First-principles data

Task: estimate the RPBE result for P at a vacancy trap site in cobalt metal (space group P6_3/mmc) (ferromagnetic, vacancies in equilibrium, under 1 bar of P2, if no compound forms) (remark: not checked against measurements; beyond the dilute limit, so only a formal value).
Answer: log10 of the equilibrium concentration of dissolved P in atoms per host atom at 100 °C 11.6, log10 of the equilibrium concentration of dissolved P in atoms per host atom at 400 °C 4.7 and log10 of the equilibrium concentration of dissolved P in atoms per host atom at 800 °C 1.5

Q: What does r²SCAN give for a P interstitial defect in iridium monosilicide (space group Pnma) (P takes a site of Si and pushes that atom out, under 1 bar of P2, if no compound forms) (remark: not checked against measurements; the lowest interstitial has a host atom off its site, which may take a high barrier to reach; in the undisturbed crystal it would dissolve less, bind to vacancies more strongly and perhaps move faster)?
A: The log10 of the equilibrium concentration of dissolved P in atoms per host atom at 100 °C is -18.9, the log10 of the equilibrium concentration of dissolved P in atoms per host atom at 400 °C is -12.5 and the log10 of the equilibrium concentration of dissolved P in atoms per host atom at 800 °C is -9.5.